Calculated properties

TiN(111) with NH adsorbed at 100% of the lattice positions that the next N atoms would occupy, surface Ti atom (bonded to 5 N, and to O of the adsorbate; 1.1 Å below the adsorbate-free surface's top heavy atom; one of 3 alike) beside reacted CO2 (turned into CHNO2 (with NH from the slab, on Ti)), adsorption density 1.08 nm⁻² by r2SCAN+rVV10 (remark: an idealized termination; other products may be lower) => minimum Ti–N bond length 2.02 angstrom, longest Ti–N bond length 2.11 angstrom, Ti–O(ads) bond length 2.13 angstrom